fcc vanadium dihydride, -1.5% (001) biaxial strain
functional: vdW-DF-cx
electronic DOS in a window of about ±0.2 eV centered on the Fermi energy: 0.458 states/eV per atom
mean carrier speed at the Fermi energy: 3.520 10⁵ m/s
Drude ħω_p (rms average over x, y and z): 5.168 eV
basal-plane Drude plasma energy ħω_p: 5.063 eV
unscreened plasma frequency along c: 5.371 eV
(ρλ)_avg over directions: 7.032 10⁻¹⁶ Ω m²

HfSiO (P4/nmm)
functional: PET-OMAD-S (machine-learned potential)
remark: without LO-TO splitting
highest-frequency Γ mode without LO–TO splitting: 534 cm-1